compound, symmetry, theory, result
Ag2Co3O14P4, "P-1, triclinic", r²SCAN+U, Curie–Weiss temperature -1.6 K
La2CoGaO6, R-3, r²SCAN+U, rigidity modulus 74.1 GPa; Young's modulus 197 GPa; Poisson ratio 0.33; ρ 7.34 g/cc; bulk modulus (K) 194 GPa; universal anisotropic index 1.1
Au4BaCa2La, "R-3m, rhombohedral", DFT (r2SCAN), interband ε2 at 0.5 eV 51; interband ε2 at 0.75 eV 37; interband ε2 at 1 eV 23; interband ε2 at 1.25 eV 19; interband ε2 at 1.5 eV 13; interband ε2 at 2 eV 6.2
OPdTi3, "Cmcm, orthorhombic", DFT (r2SCAN), volume-specific absorption cross-section σ_abs/V of a small sphere in H₂O (400–700 nm) 16 μm²/μm³; volume-specific absorption cross-section σ_abs/V of a small sphere in H₂O (700–1350 nm) 4.0 μm²/μm³